Calculated properties

r2SCAN meta-GGA run on As2Na2Th in P-3m1, no. 164 finished: atomic volume = 26.4 Å3/atom